First-principles data

Q: What does LAK on r2SCAN geometries give for an O atom (bonded to 4 In at 2.12 to 2.36 Å) in amorphous InGaZnO_x (In/Ga/Zn molar ratio 3/1/2) (pristine structure from quench run 3) (remark: such values missed their lab check; a learned potential made the glass)?
A: The nuclear quadrupole coupling constant C_Q of ¹⁷O is 2.88 MHz.